{"compound": "an extra Li atom in amorphous Ru50Ta50", "system": "relaxed from the largest voids, mean over sites", "method": "r²SCAN", "remark": "a learned potential made the glass", "electrons lost by Li at the lowest-barrier hop's transition state (Bader analysis) [e]": 0.80, "atomic volume of Li from Bader analysis, saddle point of the easiest hop [Å3]": 2.7, "Li magmom at the transition state of the easiest hop [μB]": 0.0, "nearest-neighbor distance of Li at the saddle point of the lowest-barrier hop [Å]": 2.28}
{"compound": "an extra Li atom in organosilicate glass (SiCOH) with one methyl group to three Si", "system": "charge +1, mean over cells", "method": "r²SCAN", "remark": "the glass is a bond-switching model", "QTAIM charge of Li at the start of migration [e]": 0.92, "total spin magnetic moment at the initial NEB endpoint [μB]": 0, "minimum Li–neighbour separation at the beginning of the migration path [Å]": 1.96, "strain energy of the glass in the initial state of migration [eV]": 0.63}
{"compound": "added Li atom in a-MgAl2O4", "system": "total charge +1, sample mean over the set of cells", "method": "r²SCAN", "remark": "a learned potential made the glass", "Bader atomic charge of Li at the TS of the hop [e]": 0.90, "total spin magnetic moment at the top of the migration barrier [μB]": 0, "nearest-neighbor distance of Li at the transition state of migration [Å]": 1.94, "glass strain energy at the top of the migration barrier [eV]": 1.25}
{"compound": "added Li atom in a-Ta2N", "system": "geometry-optimized from the largest cavities, site average", "method": "r²SCAN", "remark": "a learned potential made the glass", "electrons lost by Li at the lowest-barrier hop's transition state (Bader analysis) [e]": 0.82, "atomic volume of Li from Bader analysis, saddle point of the easiest hop [Å3]": 2.7, "Li magmom at the transition state of the easiest hop [μB]": 0.0, "nearest-neighbor distance of Li at the saddle point of the lowest-barrier hop [Å]": 1.88}
{"compound": "HfN", "space_group": "Fm-3m", "system": "Li migration by the interstitial mechanism", "method": "r²SCAN", "lithium Bader net charge in the minimum-energy state [e]": 0.79, "local magnetic moment on Li in the most stable configuration [μB]": 0.0, "relaxation volume Ω_rel of the lowest-energy state [Å3]": 7.7, "shortest Li–N interatomic distance in the most stable configuration [Å]": 1.89, "shortest Li–Hf interatomic distance in the most stable configuration [Å]": 2.21}
{"compound": "one lithium atom on free-standing monolayer 1H-WSe2 with oxygen in place of one selenium of the upper face", "system": "adsorption site on approach from below", "method": "r²SCAN+rVV10", "QTAIM charge of Li [e]": 0.90, "shortest Li-Se distance [Å]": 2.47}
{"compound": "Ta2N", "space_group": "P-31m, trigonal", "system": "Li diffusion by exchange with a vacancy, substitutional on the Ta site, paired with V_Ta", "method": "r²SCAN", "lithium Bader net charge in the minimum-energy state [e]": 0.86, "local magnetic moment on Li in the most stable configuration [μB]": 0.0, "relaxation volume Ω_rel of the lowest-energy state [Å3]": -6.8, "shortest Li–N interatomic distance in the most stable configuration [Å]": 2.12}
{"compound": "ZnO", "system": "defect pair of an Al dopant on a Zn site and a Li dopant on a Zn site, charge 0, atom: Li with 4 O at 1.94 to 2.10 Å, part of the defect", "method": "r²SCAN", "Li Bader charge q (ground state) [e]": 0.86}
{"compound": "alpha-quartz SiO2", "space_group": "P3221, trigonal", "system": "defect pair of a Zr dopant on a Si site and interstitial Li, charge +1, atom: Li with 4 O at 1.97 to 1.99 Å and 1 Si at 2.59 Å, part of the defect", "method": "r²SCAN", "Li Bader charge q (ground state) [e]": 0.87}
{"compound": "one lithium atom on free-standing monolayer 1H-TaS2 with oxygen in place of one sulfur of the upper face", "system": "adsorption site on approach from below", "method": "rev-vdW-DF2", "QTAIM charge of Li [e]": 0.90, "local magnetic moment on the Li atom from Hirshfeld partitioning [μB]": 0.00, "total magnetic moment [μB]": 0, "shortest Li-S distance [Å]": 2.40, "shortest Li-Ta distance [Å]": 3.09}
{"compound": "an extra Li atom in hydrogenated amorphous silicon nitride (SiN:H) with 20% H", "system": "charge +1, mean over cells", "method": "r²SCAN", "remark": "the glass is a bond-switching model", "QTAIM charge of Li at the start of migration [e]": 0.90, "total spin magnetic moment at the initial NEB endpoint [μB]": 0, "minimum Li–neighbour separation at the beginning of the migration path [Å]": 1.97, "strain energy of the glass in the initial state of migration [eV]": 0.45}
{"compound": "one Li atom on free-standing graphene with a single C vacancy", "system": "where it lands", "method": "r²SCAN+rVV10", "QTAIM charge of Li [e]": 0.91, "local magnetic moment on the Li atom from Hirshfeld partitioning [μB]": 0.02, "total magnetic moment [μB]": 1, "shortest Li-C distance [Å]": 2.08}
{"compound": "GaN", "space_group": "P63mc, hexagonal", "system": "(0001) intrinsic stacking fault of type I2 with an Li interstitial, defect charge of +1", "method": "r²SCAN", "Q_Bader(Li), lowest-energy fault site [e]": 0.84, "nearest-neighbor distance of Li at the most stable fault site [Å]": 1.908, "Bader charge of Li far from the fault [e]": 0.85, "distance between Li and its closest neighboring atom, far from the fault [Å]": 1.942}